Calculated properties

monoclinic ScYC$_{3}$N$_{6}$ (space group #8) by PBEsol -> ε$_{∞}$ (isotropic average) 5.246, long-wavelength index of refraction (isotropic average) 2.290